First-principles data

Compound & System & Method & Isotropic ¹⁴N hyperfine coupling a [MHz] & Axial ¹⁴N hyperfine coupling b (A∥ = a + 2b) [MHz] & Quadrupole coupling eQVzz/h of ¹⁴N [MHz] & Field-gradient asymmetry η & Net spin on the atom (in its Voronoi cell) [electrons] & Net s spin on the atom (in its PAW sphere) [electrons] \\
\hline
AlN & complex of Li incorporated on the Al sublattice and S incorporated on the N sublattice, charge 0, spin 1/2, about Cs symmetry, nucleus: N with 4 Al at 1.89 to 1.90 Å, 2.88 Å from the atom with the most spin & DFT-HSE06 & 2.54 & 2.09 & 0.10 & 0.49 & 0.035 & 0.001 \\